Simulation summary

HSE06 hybrid DFT predicts that a nearest-neighbor Al_Hf–Ta_Hf pair in monoclinic HfO2 (space group P21/c) (charge +1, spin 1/2, about C1 symmetry, nucleus: Ta with 7 O at 1.95 to 2.24 Å, part of the defect, 4.04 Å from the atom with the most spin) (remark: transition-metal guests' couplings missed their lab check; a lower, rearranged state exists; the PAW potential made test molecules' isotropic parts too large; the isotropic part lacks core polarization; in a test radical the isotropic part was over 25% off the all-electron value) has a Fermi contact term of the ¹⁸¹Ta hyperfine coupling of 0.94 MHz.
PBEsol on HSE06 geometries predicts that a nearest-neighbor La_Zr–Ta_Zr pair in monoclinic ZrO2 (space group P21/c) (charge -1, spin 1/2, about C1 symmetry, nucleus: Ta with 7 O at 1.99 to 2.25 Å, part of the defect and with the most spin) (remark: transition-metal guests' couplings missed their lab check; much of the isotropic part may be the PAW potential's error; the PAW potential made test molecules' isotropic parts too large; the orbital term is left out, and may be large; the isotropic part lacks core polarization) has a Fermi contact term of the ¹⁸¹Ta hyperfine coupling of -226 MHz.
PBEsol on HSE06 geometries predicts that a nearest-neighbor La_Zr–Ta_Hf pair in HfZrO4 (space group Pc) (polar orthorhombic phase, Hf and Zr in alternate (001) planes, charge +1, spin 1/2, about C1 symmetry, nucleus: Ta with 7 O at 1.93 to 2.24 Å, part of the defect, 5.12 Å from the atom with the most spin) (remark: transition-metal guests' couplings missed their lab check; a lower, rearranged state exists; the PAW potential made test molecules' isotropic parts too large; the isotropic part lacks core polarization) has a Fermi contact term of the ¹⁸¹Ta hyperfine coupling of -2.02 MHz.